Calculated properties

crystal; case; theory; remark; oxygen K-edge XAS onset (0.25 Mb cross-section threshold) [eV]; absorption-weighted mean photon energy ⟨E⟩ at the O K edge from 528 to 548 eV [eV]; O K-edge NEXAFS peak position (1st of 3) [eV]; E_peak (O K-edge XAS, 2nd of 3 peaks) [eV]; energy position of peak 3 of 3 in the O K-edge absorption spectrum [eV]
InGaZnO4 in the amorphous phase; O atom (neighbours Ga at 1.79 Å (which has 4 O), In at 2.05 Å (5 O), Zn at 2.09 Å (5 O)), defect-free, quenched sample 1, 1 eV broadening, energy scale calibrated to ZnO's measured peak; r2SCAN with half a core hole; "such values missed their lab check; a learned potential made the glass"; 531.50; 538.88; 534.3; 541.1; 545.4